Formula  Space group  System  Method  Remark  Substitution energy [eV]
orthorhombic calcium difluoride  Pnma, no. 62  Ce_Ca, 1 in 8  TM  doubtful: it includes the strain energy of another functional's geometry  2.33
tetragonal SrYGa₄  I4̄m2, no. 119  Ba_Sr, 1 in 5  DFT-PBEsol  -  0.36
ZrSiO4  I41/amd  Ag substituting for Si, 1 in 6  DFT-HSE06  doubtful: it includes the strain energy of another functional's geometry  13.51
fluorite-type PtSn₂  Fm3̄m, no. 225  W_Pt, 1 in 8  PET-OMat-S (machine-learned potential)  -  2.79
tetragonal copper selenophosphate  I4̄2m, no. 121  Mo_P, 1 in 5  DFT-HSE06  doubtful: it includes the strain energy of another functional's geometry  -0.03
tetragonal SrCuGa₂Al  I4̄m2, no. 119  Si_Ga, 1 in 10  DFT-r2SCAN  -  -0.07
tetragonal Hf₂Ge  I4/mcm, no. 140  Nb_Hf, 1 in 16  DFT-HSE06  -  0.32
hexagonal La₅Sb₃  P6₃/mcm, no. 193  Bi_Sb, 1 in 12  PET-OMat-S (machine-learned potential)  -  0.52
hexagonal tantalum(IV) selenide  P6̄m2, no. 187  Ga_Ta (site 3 of 3), 1 in 12  optB88-vdW  doubtful: it includes the strain energy of another functional's geometry  2.62
Ruddlesden-Popper distrontium titanate  I4/mmm, no. 139  Ta_Ti, 1 in 9  WC  doubtful: it includes the strain energy of another functional's geometry  0.81
CaCu2O3  Pmmn  Sb substituting for Cu, 1 in 16  SOGGA  doubtful: it includes the strain energy of another functional's geometry  -0.54
tetragonal La₂ZnGa₃Al₄  P4̄m2, no. 115  Si_Ga (5-fold site), 1 in 12  r²SCAN+SOC  doubtful: it includes the strain energy of another functional's geometry  0.48
monoclinic BaSr₃Zr₄O₁₂  Pm, no. 6  La_Zr (site 1 of 2), 1 in 8  optPBE-vdW  doubtful: it includes the strain energy of another functional's geometry  3.98
R-phase bismuth iron oxide  -  Nb_Bi, 1 in 8  r²SCAN+rVV10  doubtful: it includes the strain energy of another functional's geometry  -2.31
NaMnSi₂O₆ clinopyroxene  -  Sn_Mn, 1 in 4  DFT-HSE06  -  0.51
SnZnS₂  -  Cu_Zn in a sheet, 1 in 8  r²SCAN+D3(BJ)-ATM  -  1.54
triclinic In₅Al₂P₇  P1, no. 1  Ge_In (site 2 of 5), 1 in 10  DFT-HSE06  -  1.64
tetragonal SrMgAu₅  I4̄m2, no. 119  Pb_Mg, 1 in 4  r²SCAN+rVV10  -  1.29
modified-fluorite ruthenia  -  Hf_Ru, 1 in 8  DFT-r2SCAN  doubtful  -6.11
In3Ga2As2Sb3  R3m  N substituting for As (next to 4 In), 1 in 8  DFT-r2SCAN  -  1.94
K2ScTlCl6  R3  Rb substituting for K (site 1 of 2), 1 in 8  AM05  doubtful: it includes the strain energy of another functional's geometry  -0.09
CdGa4O7  C2/c  Ni substituting for Ga (site 2 of 2), 1 in 8  DFT-r2SCAN  -  3.49
trigonal Zr₂NbMo₃N₆  P312, no. 149  Sn_Zr (site 1 of 2), 1 in 6  MS0  doubtful: it includes the strain energy of another functional's geometry  5.67
orthorhombic Ca₂GeS₄  Ama2, no. 40  Al_Ge, 1 in 4  revTPSS  doubtful: it includes the strain energy of another functional's geometry  -0.28